Computed values

Within r²SCAN+D3(BJ), CaAgTeCl in R-3m is found to have a lowest Γ-point phonon frequency excluding acoustic modes (imaginary reported as negative) of 37.55 cm^-1. Within PBEsol, NaLiSe in F-43m is found to have a lowest Γ-point phonon frequency excluding acoustic modes (imaginary reported as negative) of 195.5 cm^-1, a mean clamped-ion dielectric constant of 4.132, a directionally averaged long-wavelength refractive index of 2.033 and a birefringence Δn (n<sub>e</sub> − n<sub>o</sub>) of 0.000. Within MACE-MPA-0 (machine-learned potential), L21 ZrRu<sub>2</sub>Sn (+1% biaxial strain in the (001) plane, other dimensions held) is found to have a lowest Γ-point phonon frequency excluding acoustic modes (imaginary reported as negative) of 185.2 cm^-1. Sc4AsSe3 in Cmmm was studied in r2SCAN, where its lowest Γ-point phonon frequency excluding acoustic modes (imaginary reported as negative) equals 89.40 cm^-1. Within PBEsol, K2ThGeSeS3 in Pm (on the lattice of K2ThSnSeS3) is found to have a lowest Γ-point phonon frequency excluding acoustic modes (imaginary reported as negative) of -99.14 cm^-1, a mean clamped-ion dielectric constant of 6.229 and a directionally averaged long-wavelength refractive index of 2.496. SnPbHgO2Cl2 in Cm was studied in r2SCAN, where its lowest Γ-point phonon frequency excluding acoustic modes (imaginary reported as negative) equals 40.96 cm^-1, its mean clamped-ion dielectric constant equals 4.914 and its directionally averaged long-wavelength refractive index equals 2.217. Nb<sub>5</sub>Cu in Cmmm (on the lattice of V5Cu) was studied in HSE06, where its lowest Γ-point phonon frequency excluding acoustic modes (imaginary reported as negative) equals 127.3 cm^-1. Sc<sub>2</sub>ZnGa in P4/mmm was studied in PBEsol, where its lowest Γ-point phonon frequency excluding acoustic modes (imaginary reported as negative) equals 58.72 cm^-1, its basal-plane ρ<sub>e</sub>-ph at 300 K equals 21.80 μΩ cm, its 300 K lattice-scattering resistivity along c equals 22.99 μΩ cm, its λ<sub>e</sub>-ph equals 0.206 and its electron MFP at 300 K equals 6.811 nm.